MgTeO4 [P2/c], Mg on Te's site; r²SCAN with HSE06 band edges (remark: further charges may be stable); unpaired electron count at charge 0 0.00; unpaired electron count at charge -1 1; unpaired electron count at charge -2 2